DFT results

| Formula | Symmetry | System | Theory | Remark | Result |
|---|---|---|---|---|---|
| In₃Se₄ | R-3m, #166 | - | rVV10 | - | N(E) within ~0.4 eV of EF 0.228 states/eV per atom |
| D019 Ir₃Mo | - | Fe replacing Mo, 1 in 6 | r²SCAN | - | unit-cell parameter a 5.497 angstrom; c lattice constant 4.394 angstrom; mean distance between the dopant and its 12 nearest neighbours 2.735 angstrom; volumetric strain based on volume per atom -0.564 % |
| Ta₃Si₂ | P4/mbm, #127 | neutral Si vacancy, 30-atom cell | HISS | - | N(E) within ~0.4 eV of EF 0.331 states/eV per atom |
| GaInSSe (1 0 0) surface | Pmn2₁, #31 | 11.7 Å film | GGA-PBEsol | - | mean nearest-neighbour distance 2.384 angstrom; slab thickness d between the centres of the outermost atoms 10.25 angstrom; minimum distance between any two atoms 2.188 angstrom |
| Al₄Sc₅La (1 1 0) surface | P4/mmm, #123 | 9.5 Å film | r²SCAN+SOC | - | E_vac − EF 3.43 eV |
| VLi₂GeO₅ | P4/nmm, #129 | Pb replacing Ge, 1 in 4 | r²SCAN | - | net spin magnetic moment per cell 2 μB; highest spin moment of any atom 0.417 μB |
| FeCaBa₂O₆ (1 1 0) surface | Fm-3m, #225 | 8.7 Å film | HSE | doubtful: it includes the strain energy of another functional's geometry | specific surface energy 0.94 J/m² |
| GaNi₂Mg₃ | Fd-3m, #227 | - | HSEsol | - | N(E) within ~0.4 eV of EF 0.329 states/eV per atom |